Simulation summary

| crystal | symmetry | system | functional | result | measured |
|---|---|---|---|---|---|
| Bi1 Cs1 Sr1 | P4/nmm | at 2 GPa | hybrid DFT (HSE06) | lattice constant a 5.583 angstrom; unit-cell parameter c 8.754 angstrom; mass per unit volume 5.227 g cm⁻³; average nearest-neighbor distance ⟨d_NN⟩ 3.461 angstrom; d_min(Bi–first shell) 3.328 angstrom; longest Bi–X distance (X = first-shell neighbor) 3.328 angstrom | - |
| N | Pa-3 | - | r2SCAN+D3(BJ) | lattice constant a 5.406 angstrom; mass per unit volume 1.178 g cm⁻³; average nearest-neighbor distance ⟨d_NN⟩ 1.106 angstrom | a = 5.661 Å (α, below -237.6 °C), density = 1.026 g/cm³ (solid, solid, low temperature) |
| F5 K2 Na1 O1 Ti1 | I4mm | - | hybrid DFT (HSE06) | lattice constant a 5.912 angstrom; unit-cell parameter c 8.429 angstrom; mass per unit volume 2.932 g cm⁻³; average nearest-neighbor distance ⟨d_NN⟩ 2.125 angstrom | - |
| Cu6 Ga1 Sb1 | Pmm2 | at 15 GPa | DFT (r2SCAN) | lattice constant a 4.118 angstrom; lattice parameter b 5.270 angstrom; unit-cell parameter c 4.471 angstrom; mass per unit volume 9.803 g cm⁻³; average nearest-neighbor distance ⟨d_NN⟩ 2.513 angstrom; d_min(Ga–first shell) 2.516 angstrom | - |